Formula  Functional  Remark  Thermochemical threshold at 0 K [eV]
gas-phase ion-pair formation e⁻ + ZnH(NHtBu) → ZnH⁻ + NHtBu⁺ (rearranged) + e⁻  CCSD(T)//ωB97X-D3(BJ)  not checked against measurements  7.80
gas-phase ion-pair formation e⁻ + Mo(CO)5(SMe2) → Mo(CO)5⁻ + Me2S⁺ + e⁻  ωB97M-V//ωB97X-D3(BJ)  not checked against measurements  8.12